Crystal, Symmetry, Case, Theory, Cell volume per atom [Å^3/atom]
Al2In2PAsSb2, Cm, -1.5% uniaxial strain along [100], r2SCAN, 27.8